First-principles data

DD-PBE0 on HSE06 geometries gives a Mg atom occupying a Si lattice site paired with a P atom occupying a Si lattice site (Mg_Si–P_Si) in α-quartz SiO2 [P3_221] (charge 0, spin 1/2, about C1 symmetry, nucleus: Si with 4 O at 1.58 to 1.64 Å, 4.02 Å from the atom with the most spin) (remark: HSE06, which gave the structure, may spread the hole too far) a net spin on the atom (in its Voronoi cell) of 0.000 electrons. r2SCAN+rVV10 predicts that an unsupported (010) nanosheet comprising 6 cationic layers of m-ZrO2 (P21/c) (HF coverage of 1 per 27 Å² on each side) (remark: the same calculation in HSE06 missed its lab check; sensitive to the arrangement of H; the k-mesh can miss a band edge) has an ionisation energy (from the bulk band edge, mean of both faces) of 7.83 eV.